Ti3C (Immm), dilute As solute; r²SCAN; ΔH_sol(As) -0.40 eV; heat of solution of arsenic at its solubility limit 2.55 eV; As solute misfit volume ΔV 14.9 Å³
C4 Zr5 (R3̄m), As at infinite dilution; r²SCAN; ΔH_sol(As) -1.11 eV; heat of solution of arsenic at its solubility limit 1.85 eV; As solute misfit volume ΔV 11.3 Å³
Co28Al (I-43m), dilute As solute; r²SCAN; ΔH_sol(As) 0.39 eV; heat of solution of arsenic at its solubility limit 0.80 eV; As solute misfit volume ΔV 3.8 Å³
Ni1 Pd1 Si2 (Pmc2₁), As at infinite dilution; r²SCAN; ΔH_sol(As) 0.60 eV; heat of solution of arsenic at its solubility limit 0.76 eV; As solute misfit volume ΔV 3.9 Å³; heat of solution at saturation minus that from the element 0.16 eV